Computed values

Crystal & Symmetry & System & Functional & Remark & Result \\
\hline
adsorbed BH$_2$OC(CH$_3$)(CHC(CH$_3$)(O)) on Rh(211) & - & - & RPBE//rev-vdW-DF2 & the same calculation in rev-vdW-DF2 missed its lab check; some starts fell apart, so it may be short-lived & adsorption energy ΔE$_{ads}$ (exothermic negative) -0.46 eV; E$_f$ (vs. BH$_3$(g), H$_2$O(g), CH$_4$(g), H$_2$(g)) 4.18 eV \\
monoclinic arsenic selenide & P2$_1$/c & tungsten interstitial & r2SCAN+rVV10 & - & minimum W–Se interatomic distance in charge state +3 2.57 Å; minimum W–Se interatomic distance in charge state +2 2.32 Å; minimum W–Se interatomic distance in charge state +1 2.32 Å; minimum W–Se interatomic distance in charge state 0 2.31 Å; minimum W–Se interatomic distance in charge state -2 2.25 Å \\